Relaxed structures from a DFT study of these cases:
- (1-ethyl-1,4-cyclohexadiene)(ethylbenzene)ruthenium adsorbed on α-cristobalite SiO2(101) with 4.9 single silanols per nm²
- the reaction O-H* + Ru(PhEt)(Et-chd) → O-Ru(PhEt)(Et-chd·H)* (Ru(PhEt)(Et-chd) = (1-ethyl-1,4-cyclohexadiene)(ethylbenzene)ruthenium) on α-cristobalite SiO2(101) with 4.9 single silanols per nm²
- the reaction O-H* + Ru(PhEt)(Et-chd) → O-Ru(Et-chd)(PhEt·H)* (Ru(PhEt)(Et-chd) = (1-ethyl-1,4-cyclohexadiene)(ethylbenzene)ruthenium) on α-cristobalite SiO2(101) with 4.9 single silanols per nm²
- the reaction Ru(PhEt)(Et-chd) → Ru(PhEt)* + Et-chd (with further changes of bonds; Ru(PhEt)(Et-chd) = (1-ethyl-1,4-cyclohexadiene)(ethylbenzene)ruthenium) on α-cristobalite SiO2(101) with 4.9 single silanols per nm²

They can include metastable forms and reference structures, such as a clean host or a free molecule. Learned potentials proposed many of the starting structures, and made any amorphous part.

A slab (H16O64Si32), relaxed in r2SCAN+rVV10 with the first 40 atoms held:
112
Lattice="12.8567 0 0 -2.0524 12.6918 0 0 0 30" pbc="T T F"
H 7.08 2.814 6
H 3.353 5.987 6
H -0.375 9.16 6
H 8.755 12.333 6
H 1.73 0.184 6.474
H 10.859 3.357 6.474
H 7.132 6.53 6.474
H 3.405 9.703 6.474
O 5.86 1.102 7.332
O 2.133 4.275 7.332
O 11.262 7.448 7.332
O 7.535 10.621 7.332
Si 6.589 2.542 7.355
Si 2.862 5.715 7.355
Si -0.866 8.888 7.355
Si 8.264 12.061 7.355
Si 2.254 0.294 7.843
O 9.266 0.518 7.774
Si 11.383 3.467 7.843
O 5.539 3.691 7.774
Si 7.656 6.64 7.843
O 1.812 6.864 7.774
Si 3.929 9.813 7.843
O 10.942 10.037 7.774
O 0 2.816 7.898
O 9.129 5.989 7.898
O 5.402 9.162 7.898
O 1.675 12.335 7.898
Si 5.232 0.017 8.345
O 2.383 1.84 8.29
Si 1.505 3.19 8.345
O 11.512 5.013 8.29
Si 10.634 6.363 8.345
O 7.785 8.186 8.29
Si 6.907 9.536 8.345
O 4.058 11.358 8.29
O 7.806 2.577 8.414
O 4.078 5.75 8.414
O 0.351 8.923 8.414
O 9.48 12.096 8.414
Si 10.777 11.239 8.846
Si 9.108 1.72 8.85
O 10.408 2.676 8.863
Si 5.377 4.893 8.857
O 6.68 5.847 8.864
Si 1.647 8.065 8.852
O 2.953 9.017 8.866
O -0.773 12.189 8.865
O 5.272 0.621 9.842
O 1.547 3.839 9.819
O 10.645 7.006 9.824
O 6.939 10.156 9.833
O 8.937 1.137 10.347
O 10.549 10.664 10.334
O 5.182 4.333 10.361
O 1.415 7.511 10.352
O 0.136 2.129 11.207
Si 4.638 0.364 11.3
Si 0.892 3.56 11.26
O 9.213 5.346 11.26
Si 10 6.761 11.281
O 5.483 8.507 11.28
Si 6.297 9.907 11.288
O 1.792 11.644 11.29
O 3.62 1.57 11.637
O -0.148 4.74 11.614
O 8.992 7.966 11.646
O 5.283 11.124 11.618
Si 11.085 10.851 11.847
Si 9.448 1.364 11.868
Si 5.674 4.516 11.897
Si 1.93 7.653 11.879
O 3.407 7.028 12.012
O -0.312 10.178 11.989
O 10.918 0.744 12.106
O 7.148 3.896 12.097
O 9.549 2.928 12.236
O -1.605 12.411 12.237
Si 12.471 1.098 12.349
O 5.775 6.073 12.319
O 2.047 9.204 12.345
O 5.797 0.362 12.431
O 2.056 3.571 12.384
Si 8.687 4.289 12.375
O 11.186 6.758 12.379
Si 4.926 7.443 12.376
O 7.453 9.917 12.415
Si 1.205 10.583 12.358
O 8.408 0.584 12.833
Si 3.373 2.712 12.76
O 4.641 3.707 12.846
Si -0.377 5.87 12.754
O 0.912 6.846 12.842
Si 8.799 9.094 12.799
O 10.053 10.113 12.839
Si 5.108 12.251 12.767
O -0.164 1.785 13.811
O 1.331 11.327 13.806
O 8.834 4.926 13.859
O 5.102 8.05 13.87
H 4.924 8.985 14.02
H 0.743 1.761 14.147
O 3.012 1.999 14.182
H 9.729 5.077 14.188
O -0.729 5.157 14.173
O 4.961 11.492 14.202
H 3.409 1.136 14.343
H -0.421 4.253 14.303
O 8.693 8.456 14.278
H 8.052 7.754 14.42
H 1.316 10.779 14.593
H 5.607 11.714 14.875

A slab (C16H38O64RuSi32), relaxed in r2SCAN+rVV10 with the first 40 atoms held:
151
Lattice="12.8567 0 0 -2.0524 12.6918 0 0 0 30" pbc="T T F"
H 7.08 2.814 6
H 3.353 5.987 6
H -0.375 9.16 6
H 8.755 12.333 6
H 1.73 0.184 6.474
H 10.859 3.357 6.474
H 7.132 6.53 6.474
H 3.405 9.703 6.474
O 5.86 1.102 7.332
O 2.133 4.275 7.332
O 11.262 7.448 7.332
O 7.535 10.621 7.332
Si 6.589 2.542 7.355
Si 2.862 5.715 7.355
Si -0.866 8.888 7.355
Si 8.264 12.061 7.355
Si 2.254 0.294 7.843
O 9.266 0.518 7.774
Si 11.383 3.467 7.843
O 5.539 3.691 7.774
Si 7.656 6.64 7.843
O 1.812 6.864 7.774
Si 3.929 9.813 7.843
O 10.942 10.037 7.774
O 0 2.816 7.898
O 9.129 5.989 7.898
O 5.402 9.162 7.898
O 1.675 12.335 7.898
Si 5.232 0.017 8.345
O 2.383 1.84 8.29
Si 1.505 3.19 8.345
O 11.512 5.013 8.29
Si 10.634 6.363 8.345
O 7.785 8.186 8.29
Si 6.907 9.536 8.345
O 4.058 11.358 8.29
O 7.806 2.577 8.414
O 4.078 5.75 8.414
O 0.351 8.923 8.414
O 9.48 12.096 8.414
Si 9.109 1.72 8.846
Si 1.646 8.062 8.845
O 10.407 2.679 8.863
Si 5.377 4.894 8.855
O 6.682 5.846 8.865
O 2.95 9.016 8.866
Si 10.784 11.239 8.853
O -0.775 12.199 8.862
O 5.231 0.642 9.843
O 1.522 3.863 9.801
O 10.665 6.981 9.833
O 6.905 10.178 9.829
O 8.941 1.123 10.331
O 1.411 7.443 10.317
O 5.192 4.34 10.366
O 10.633 10.668 10.357
O 0.114 2.146 11.205
Si 0.856 3.584 11.232
O 5.476 8.498 11.243
Si 4.645 0.385 11.328
O 9.217 5.355 11.313
Si 10.02 6.76 11.291
Si 6.276 9.911 11.291
O 1.798 11.662 11.31
O -0.189 4.756 11.594
O 9.026 7.983 11.608
O 3.621 1.579 11.74
O 5.269 11.09 11.725
Si 1.953 7.612 11.829
Si 9.429 1.345 11.856
Si 5.688 4.536 11.896
Si -1.73 10.875 11.887
O 3.424 6.97 11.977
O 10.906 0.737 12.111
O 7.146 3.887 12.126
O 9.551 2.915 12.216
O 2.108 9.176 12.194
O -0.267 10.245 12.152
O 2.043 3.631 12.319
O 5.81 6.091 12.32
Si 4.926 7.444 12.345
O -1.609 12.443 12.264
O 5.818 0.38 12.434
Si 12.45 1.118 12.351
Si 8.692 4.268 12.396
O 11.192 6.773 12.406
O 7.462 9.878 12.386
Si 1.295 10.558 12.386
O 8.391 0.587 12.81
Si 3.342 2.796 12.773
Si -0.366 5.878 12.752
O 0.931 6.843 12.822
Si 8.821 9.093 12.772
O 10.065 10.12 12.837
O 4.643 3.753 12.861
Si 5.099 12.227 12.892
O -0.195 1.83 13.811
O 5.068 8.083 13.834
O 8.832 4.84 13.911
O 1.586 11.091 13.901
H 4.904 9.027 13.956
H 0.716 1.828 14.139
O 2.864 2.276 14.243
H -0.432 4.215 14.238
O -0.679 5.146 14.173
H 9.712 5.119 14.193
O 8.712 8.422 14.24
H 2.513 11.004 14.167
H 7.594 11.313 14.157
O 4.95 11.569 14.333
H 7.911 7.924 14.427
H 4.741 0.426 14.507
H 6.065 2.546 14.62
H 9.61 0.95 14.948
H 3.514 1.976 14.884
C 7.741 11.445 15.224
C 5.176 0.736 15.446
H 6.327 9.804 15.363
H 8.821 11.355 15.401
C 5.957 1.908 15.487
C 9.372 0.138 15.629
C 6.959 10.387 16.03
Ru 7.199 0.06 16.126
H 7.649 9.687 16.519
H 2.36 11.67 16.465
C 2.966 12.562 16.56
C 6.702 2.124 16.665
H 9.538 2.56 16.707
H 7.393 2.955 16.714
C 9.241 0.461 16.984
H 11.76 1.463 16.959
C 6.135 11.107 17.068
C 9.684 1.805 17.485
H 5.451 10.465 17.624
C 5.691 0.152 17.776
C 6.52 1.295 17.817
C 11.175 1.742 17.837
C 7.063 11.97 17.917
H 11.528 2.712 18.189
H 8.029 11.492 18.156
H 9.121 2.12 18.369
H 11.367 1.007 18.62
H 7.08 1.505 18.72
H 3.26 10.953 18.663
H 6.609 12.279 18.863
C 3.436 11.983 18.983
H 1.333 12.466 19.233
H 4.347 11.981 19.587
C 2.254 12.479 19.818
H 4.471 0.811 20.158
H 2.109 11.847 20.695

A slab (H16O64Si32), relaxed in r2SCAN+rVV10 with the first 40 atoms held:
112
Lattice="12.8567 0 0 -2.0524 12.6918 0 0 0 30" pbc="T T F"
H 7.08 2.814 6
H 3.353 5.987 6
H -0.375 9.16 6
H 8.755 12.333 6
H 1.73 0.184 6.474
H 10.859 3.357 6.474
H 7.132 6.53 6.474
H 3.405 9.703 6.474
O 5.86 1.102 7.332
O 2.133 4.275 7.332
O 11.262 7.448 7.332
O 7.535 10.621 7.332
Si 6.589 2.542 7.355
Si 2.862 5.715 7.355
Si -0.866 8.888 7.355
Si 8.264 12.061 7.355
Si 2.254 0.294 7.843
O 9.266 0.518 7.774
Si 11.383 3.467 7.843
O 5.539 3.691 7.774
Si 7.656 6.64 7.843
O 1.812 6.864 7.774
Si 3.929 9.813 7.843
O 10.942 10.037 7.774
O 0 2.816 7.898
O 9.129 5.989 7.898
O 5.402 9.162 7.898
O 1.675 12.335 7.898
Si 5.232 0.017 8.345
O 2.383 1.84 8.29
Si 1.505 3.19 8.345
O 11.512 5.013 8.29
Si 10.634 6.363 8.345
O 7.785 8.186 8.29
Si 6.907 9.536 8.345
O 4.058 11.358 8.29
O 7.806 2.577 8.414
O 4.078 5.75 8.414
O 0.351 8.923 8.414
O 9.48 12.096 8.414
Si 1.646 8.065 8.849
Si 9.106 1.72 8.855
O 10.408 2.674 8.864
Si 5.377 4.893 8.855
O 6.68 5.847 8.865
O 2.954 9.014 8.866
Si 10.782 11.239 8.853
O -0.774 12.196 8.863
O 5.259 0.654 9.825
O 1.537 3.835 9.821
O 10.654 7.007 9.822
O 6.93 10.143 9.841
O 1.402 7.489 10.338
O 8.918 1.159 10.36
O 5.18 4.336 10.361
O 10.605 10.67 10.352
O 0.078 2.158 11.214
O 9.198 5.341 11.231
O 1.791 11.646 11.237
Si 4.599 0.387 11.268
Si 0.861 3.575 11.256
Si 9.986 6.759 11.265
O 5.46 8.518 11.302
Si 6.287 9.914 11.3
O 3.562 1.577 11.607
O -0.164 4.773 11.594
O 8.973 7.963 11.611
O 5.284 11.14 11.62
Si 9.396 1.369 11.895
Si 5.647 4.517 11.901
Si 1.909 7.662 11.863
Si 11.083 10.882 11.887
O 3.377 7.012 12.012
O 10.869 0.761 12.134
O 7.127 3.924 12.127
O -0.301 10.271 12.131
O 9.506 2.934 12.281
O 5.739 6.073 12.338
O 2.058 9.218 12.27
O -1.657 12.449 12.264
O 5.76 0.423 12.394
Si 12.418 1.133 12.366
O 2.02 3.583 12.384
Si 8.67 4.312 12.373
O 11.152 6.762 12.385
Si 4.89 7.447 12.37
O 7.443 9.916 12.428
Si 1.252 10.615 12.376
Si 3.332 2.709 12.745
Si -0.396 5.888 12.748
O 8.349 0.584 12.846
O 4.608 3.699 12.835
O 0.882 6.878 12.837
Si 8.787 9.076 12.783
O 10.027 10.112 12.828
Si 5.037 12.266 12.758
O -0.211 1.841 13.818
O 8.86 5.021 13.831
O 5.021 8.179 13.822
O 1.488 11.301 13.836
H 0.688 1.785 14.17
O 2.976 1.996 14.166
H 9.76 5.024 14.183
O -0.742 5.154 14.158
H 8.573 7.403 14.24
O 8.64 8.363 14.226
H 2.395 11.267 14.169
O 4.689 11.552 14.18
H 3.343 1.12 14.327
H -0.432 4.248 14.272
H 5.131 10.717 14.369
H 5.048 7.625 14.604

A slab (C8H26O64RuSi32), relaxed in r2SCAN+rVV10 with the first 40 atoms held:
131
Lattice="12.8567 0 0 -2.0524 12.6918 0 0 0 30" pbc="T T F"
H 7.08 2.814 6
H 3.353 5.987 6
H -0.375 9.16 6
H 8.755 12.333 6
H 1.73 0.184 6.474
H 10.859 3.357 6.474
H 7.132 6.53 6.474
H 3.405 9.703 6.474
O 5.86 1.102 7.332
O 2.133 4.275 7.332
O 11.262 7.448 7.332
O 7.535 10.621 7.332
Si 6.589 2.542 7.355
Si 2.862 5.715 7.355
Si -0.866 8.888 7.355
Si 8.264 12.061 7.355
Si 2.254 0.294 7.843
O 9.266 0.518 7.774
Si 11.383 3.467 7.843
O 5.539 3.691 7.774
Si 7.656 6.64 7.843
O 1.812 6.864 7.774
Si 3.929 9.813 7.843
O 10.942 10.037 7.774
O 0 2.816 7.898
O 9.129 5.989 7.898
O 5.402 9.162 7.898
O 1.675 12.335 7.898
Si 5.232 0.017 8.345
O 2.383 1.84 8.29
Si 1.505 3.19 8.345
O 11.512 5.013 8.29
Si 10.634 6.363 8.345
O 7.785 8.186 8.29
Si 6.907 9.536 8.345
O 4.058 11.358 8.29
O 7.806 2.577 8.414
O 4.078 5.75 8.414
O 0.351 8.923 8.414
O 9.48 12.096 8.414
Si 9.104 1.718 8.854
O 10.407 2.673 8.865
Si 5.377 4.894 8.858
O 6.683 5.844 8.863
Si 1.646 8.064 8.852
O 2.952 9.016 8.865
Si 10.782 11.24 8.853
O -0.774 12.197 8.863
O 5.255 0.663 9.819
O 1.545 3.832 9.822
O 10.658 7.005 9.821
O 6.919 10.155 9.837
O 1.404 7.489 10.341
O 8.908 1.144 10.353
O 5.188 4.35 10.372
O 10.611 10.681 10.358
O 0.066 2.163 11.207
O 9.192 5.338 11.226
O 5.481 8.473 11.244
O 1.779 11.66 11.235
Si 4.598 0.395 11.261
Si 0.859 3.574 11.251
Si 9.979 6.757 11.256
Si 6.264 9.888 11.291
O 3.564 1.592 11.599
O -0.165 4.777 11.575
O 8.969 7.966 11.593
O 5.253 11.103 11.639
Si 9.374 1.345 11.89
Si 5.637 4.552 11.917
Si 1.912 7.669 11.867
Si 11.079 10.897 11.895
O 3.375 7.024 12.033
O 10.857 0.758 12.132
O 7.114 3.946 12.171
O -0.307 10.295 12.16
O 9.479 2.915 12.267
O 2.039 9.228 12.268
O -1.668 12.464 12.282
O 5.764 0.432 12.376
Si 12.4 1.144 12.361
O 2.006 3.575 12.394
Si 8.669 4.304 12.365
O 5.731 6.094 12.37
O 11.139 6.76 12.382
Si 4.889 7.489 12.408
O 7.433 9.911 12.412
Si 1.252 10.631 12.382
Si 3.332 2.714 12.742
Si -0.402 5.89 12.727
O 8.342 0.546 12.844
O 4.594 3.722 12.847
O 0.867 6.884 12.835
Si 8.779 9.084 12.758
O 10.018 10.119 12.828
Si 5.014 12.239 12.769
O -0.239 1.876 13.809
O 8.922 5.001 13.825
O 4.998 8.268 13.792
O 1.512 11.324 13.836
H 9.85 5.041 14.105
O -0.761 5.123 14.127
H 8.503 7.39 14.148
H 2.431 11.299 14.145
H 0.661 1.825 14.158
O 3.001 1.985 14.165
H -0.507 4.192 14.179
O 8.657 8.34 14.199
O 4.61 11.586 14.196
H 3.328 1.084 14.277
H 2.862 5.853 14.487
H 4.993 10.746 14.499
H 5.058 4.944 15.301
H 7.428 5.625 15.348
H 2.896 4.361 15.44
H 1.428 5.332 15.36
C 2.515 5.383 15.409
Ru 5.47 7.98 15.687
H 5.107 9.552 15.889
C 5.383 5.714 15.989
C 6.716 6.101 16.013
C 2.94 6.179 16.633
C 4.412 6.467 16.733
H 2.406 7.133 16.668
H 8.122 7.615 16.716
C 7.117 7.225 16.808
H 2.651 5.64 17.545
C 4.857 7.459 17.664
C 6.215 7.831 17.716
H 4.12 8.01 18.235
H 6.533 8.668 18.321

A slab (C8H26O64RuSi32), relaxed in r2SCAN+rVV10 with the first 40 atoms held:
131
Lattice="12.8567 0 0 -2.0524 12.6918 0 0 0 30" pbc="T T F"
H 7.08 2.814 6
H 3.353 5.987 6
H -0.375 9.16 6
H 8.755 12.333 6
H 1.73 0.184 6.474
H 10.859 3.357 6.474
H 7.132 6.53 6.474
H 3.405 9.703 6.474
O 5.86 1.102 7.332
O 2.133 4.275 7.332
O 11.262 7.448 7.332
O 7.535 10.621 7.332
Si 6.589 2.542 7.355
Si 2.862 5.715 7.355
Si -0.866 8.888 7.355
Si 8.264 12.061 7.355
Si 2.254 0.294 7.843
O 9.266 0.518 7.774
Si 11.383 3.467 7.843
O 5.539 3.691 7.774
Si 7.656 6.64 7.843
O 1.812 6.864 7.774
Si 3.929 9.813 7.843
O 10.942 10.037 7.774
O 0 2.816 7.898
O 9.129 5.989 7.898
O 5.402 9.162 7.898
O 1.675 12.335 7.898
Si 5.232 0.017 8.345
O 2.383 1.84 8.29
Si 1.505 3.19 8.345
O 11.512 5.013 8.29
Si 10.634 6.363 8.345
O 7.785 8.186 8.29
Si 6.907 9.536 8.345
O 4.058 11.358 8.29
O 7.806 2.577 8.414
O 4.078 5.75 8.414
O 0.351 8.923 8.414
O 9.48 12.096 8.414
Si 9.104 1.719 8.856
O 10.408 2.673 8.865
Si 5.378 4.896 8.856
O 6.686 5.843 8.862
Si 1.65 8.065 8.854
O 2.949 9.022 8.863
Si 10.778 11.237 8.859
O -0.776 12.193 8.865
O 5.244 0.647 9.829
O 1.524 3.819 9.83
O 10.67 7.002 9.822
O 6.933 10.207 9.805
O 1.44 7.488 10.348
O 8.904 1.167 10.363
O 5.189 4.352 10.368
O 10.587 10.674 10.368
O 5.462 8.5 11.121
O 0.061 2.153 11.248
O 9.211 5.325 11.229
Si 6.219 9.925 11.224
O 1.687 11.705 11.246
Si 4.563 0.41 11.267
Si 0.843 3.573 11.265
Si 9.989 6.749 11.252
O 3.571 1.645 11.593
O -0.18 4.781 11.59
O 8.953 7.946 11.567
O 5.206 11.139 11.551
Si 9.34 1.356 11.911
Si 5.632 4.599 11.908
Si 1.936 7.701 11.878
Si 11.024 10.865 11.919
O 3.412 7.118 12.102
O 10.822 0.777 12.168
O 7.101 3.984 12.187
O -0.358 10.281 12.196
O 9.44 2.92 12.321
O 5.747 6.149 12.316
O 2.009 9.269 12.254
O 7.401 9.969 12.337
O -1.743 12.428 12.32
O 5.71 0.406 12.407
Si 12.371 1.137 12.397
O 1.994 3.603 12.405
Si 8.656 4.325 12.385
O 11.141 6.778 12.39
Si 4.954 7.577 12.386
Si 1.198 10.653 12.39
Si 3.333 2.758 12.744
Si -0.39 5.91 12.734
Si 8.68 9.076 12.692
Si 4.979 12.216 12.741
O 8.293 0.542 12.834
O 4.581 3.783 12.844
O 0.887 6.896 12.83
O 9.969 10.041 12.845
O 5.229 8.414 13.696
O -0.248 1.855 13.847
O 8.922 5.067 13.828
O 1.47 11.331 13.85
H 9.845 5.035 14.121
H 8.607 7.31 14.056
O 8.308 8.233 14.074
H 2.392 11.284 14.147
O 4.638 11.45 14.129
H 0.657 1.806 14.183
O 3.007 2.025 14.165
H -0.45 4.256 14.24
O -0.738 5.172 14.15
H 3.368 1.141 14.296
H 5.032 10.568 14.259
H 4.006 5.623 14.463
H 3.11 6.975 15.135
H 6.271 5.043 15.314
H 6.543 9.734 15.321
C 3.736 6.12 15.396
Ru 6.423 8.124 15.371
H 2.044 4.83 15.775
C 6.203 5.924 15.939
C 4.977 6.611 16.078
H 8.336 6.068 16.23
C 2.958 5.144 16.282
H 3.549 4.253 16.497
C 7.377 6.515 16.471
C 4.927 7.817 16.847
H 3.996 8.366 16.908
H 2.679 5.606 17.231
C 7.345 7.676 17.288
C 6.105 8.339 17.455
H 8.258 8.098 17.684
H 6.062 9.283 17.981

A slab (C16H38O64RuSi32), relaxed in r2SCAN+rVV10 with the first 40 atoms held:
151
Lattice="12.8567 0 0 -2.0524 12.6918 0 0 0 30" pbc="T T F"
H 7.08 2.814 6
H 3.353 5.987 6
H -0.375 9.16 6
H 8.755 12.333 6
H 1.73 0.184 6.474
H 10.859 3.357 6.474
H 7.132 6.53 6.474
H 3.405 9.703 6.474
O 5.86 1.102 7.332
O 2.133 4.275 7.332
O 11.262 7.448 7.332
O 7.535 10.621 7.332
Si 6.589 2.542 7.355
Si 2.862 5.715 7.355
Si -0.866 8.888 7.355
Si 8.264 12.061 7.355
Si 2.254 0.294 7.843
O 9.266 0.518 7.774
Si 11.383 3.467 7.843
O 5.539 3.691 7.774
Si 7.656 6.64 7.843
O 1.812 6.864 7.774
Si 3.929 9.813 7.843
O 10.942 10.037 7.774
O 0 2.816 7.898
O 9.129 5.989 7.898
O 5.402 9.162 7.898
O 1.675 12.335 7.898
Si 5.232 0.017 8.345
O 2.383 1.84 8.29
Si 1.505 3.19 8.345
O 11.512 5.013 8.29
Si 10.634 6.363 8.345
O 7.785 8.186 8.29
Si 6.907 9.536 8.345
O 4.058 11.358 8.29
O 7.806 2.577 8.414
O 4.078 5.75 8.414
O 0.351 8.923 8.414
O 9.48 12.096 8.414
Si 9.105 1.72 8.852
O 10.408 2.674 8.865
Si 5.377 4.893 8.855
O 6.68 5.847 8.864
Si 1.651 8.065 8.854
O 2.953 9.021 8.864
Si 10.78 11.239 8.854
O -0.774 12.193 8.864
O 5.248 0.65 9.829
O 1.522 3.83 9.825
O 10.647 6.995 9.828
O 6.937 10.175 9.822
O 8.907 1.153 10.352
O 5.178 4.332 10.357
O 1.459 7.491 10.352
O 10.587 10.679 10.359
O 0.058 2.155 11.215
O 5.476 8.492 11.218
O 1.725 11.681 11.24
Si 4.569 0.403 11.267
Si 0.843 3.576 11.262
O 9.192 5.331 11.25
Si 9.98 6.749 11.272
Si 6.251 9.914 11.252
O 3.559 1.613 11.605
O -0.177 4.779 11.601
O 8.961 7.959 11.602
O 5.215 11.113 11.566
Si 9.369 1.346 11.892
Si 5.646 4.53 11.896
Si 1.923 7.695 11.891
Si 11.044 10.876 11.901
O 10.844 0.746 12.137
O 7.117 3.917 12.128
O 3.4 7.101 12.14
O -0.341 10.271 12.156
O 9.475 2.905 12.301
O 5.767 6.091 12.295
O 2.032 9.262 12.272
O -1.701 12.439 12.305
O 5.728 0.406 12.399
Si 12.39 1.139 12.37
O 2 3.59 12.392
Si 8.661 4.297 12.389
O 11.144 6.774 12.394
Si 4.947 7.478 12.376
O 7.4 9.943 12.391
Si 1.208 10.643 12.383
Si 4.994 12.221 12.728
O 8.32 0.525 12.813
Si 3.325 2.736 12.753
O 4.59 3.74 12.832
Si -0.398 5.901 12.755
O 0.875 6.9 12.829
Si 8.721 9.078 12.753
O 9.988 10.082 12.835
O -0.251 1.87 13.808
O 8.871 5.009 13.839
O 5.171 8.209 13.819
O 1.439 11.332 13.844
O 4.68 11.46 14.135
H 0.606 1.743 14.235
O 2.995 2.022 14.176
O -0.726 5.19 14.177
H 6.066 8.15 14.182
O 8.366 8.352 14.164
H 4.961 10.537 14.199
H 2.342 11.286 14.186
H 3.351 1.142 14.337
H -0.382 4.304 14.337
H 9.679 4.791 14.32
H 8.754 7.486 14.334
H 7.482 11.867 14.581
H 9.943 12.028 14.873
H 10.08 2.332 14.973
H 7.78 1.376 15.1
H 7.198 3.825 15.326
H -0.764 12.401 15.287
H 5.749 2.815 15.409
C 7.91 11.694 15.56
C 9.322 11.808 15.731
C 6.688 3.059 15.913
C 7.568 1.817 16.078
C 10.062 2.401 16.058
H 12.094 3.093 16.21
C 1.302 0.045 16.326
H 0.838 1.032 16.387
H 6.004 11.25 16.493
H 2.348 0.137 16.621
C 7.072 11.338 16.645
H 7.017 1.062 16.651
C 8.866 2.124 16.772
C 11.171 3.13 16.793
H 6.439 3.493 16.884
H 10.966 4.19 17.026
C 9.896 11.648 17.006
Ru 10.301 0.536 17.113
H -1.036 10.762 17.137
C -1.478 11.76 17.242
C 7.623 11.23 17.932
C 11.29 2.218 17.996
C 9.024 11.426 18.108
C 8.831 2.608 18.212
H 8.795 3.705 18.331
H -1.322 12.053 18.284
H 12.259 2.045 18.454
C 10.096 1.951 18.716
H 7.956 2.194 18.719
H 6.994 11.012 18.785
H 9.445 11.381 19.106
H 10.141 1.562 19.728
